formula; space group; theory; net spin moment [μ_B/atom]
Mo₃Se₄Cl₄; P3m1; r²SCAN+rVV10; 0.0
PbF4; P62; DFT (r2SCAN); 0.0